First-principles data

Q: What does r2SCAN give for potassium nitrite (Imm2, no. 44)?
A: The hole self-trapping energy is 1.43 eV and the position of the hole polaron level relative to the valence band edge is 3.05 eV.

Task: estimate the rev-vdW-DF2 result for Ca2 Cl2 O5 Ti2 (I4/mmm, no. 139).
Answer: volume per atom 15.4 A^3/atom

Task: estimate the r2SCAN result for the (101) surface of DyPdSi (Pnma).
Answer: E_surf 1.22 J/m²

Q: What does r²SCAN+rVV10 give for a Cs1 Ir1 Pt1 Sb2(001) slab (I-4m2, no. 119) (alt. termination)?
A: The E_surf is 0.55 J/m².